1. Si(100)-2×1 surface saturated with H–Si–Si–OH dimers, all oriented the same way within a row, S atom (bonded to 2 Si of the surface) of adsorbed atomic S, 0.85 nm⁻² coverage: r2SCAN ΔSCF on r2SCAN+rVV10 geometries (remark: not checked against measurements; a bond of the surface opens) core-level S 2p3/2 binding-energy shift (relative to S bonded to 2 H in gaseous H2S) -3.95 eV, initial-state part of the S 2p3/2 shift (relative to S bonded to 2 H in gaseous H2S) -0.50 eV, final-state (screening) part of the S 2p3/2 shift (relative to S bonded to 2 H in gaseous H2S) -3.45 eV
2. Ru(0001), with a quarter layer of O in hcp hollows (2×2), S atom (in F3S, which has no bond to the surface; bonded to 3 F) of reacted SF6 (split into F3S (with no bond to the surface) and 3 × F (on Ru)), coverage 0.99 per nm²: r2SCAN ΔSCF on r2SCAN+rVV10 geometries (remark: not checked against measurements; other products may be lower; a charge-transfer final state, so the main line may lie higher) core-level S 2p3/2 binding-energy shift (relative to S bonded to 6 F in gaseous SF6, after adding the adsorbate-free surface's work function) -6.39 eV, final-state (screening) part of the S 2p3/2 shift (relative to S bonded to 6 F in gaseous SF6, after adding the adsorbate-free surface's work function) -3.31 eV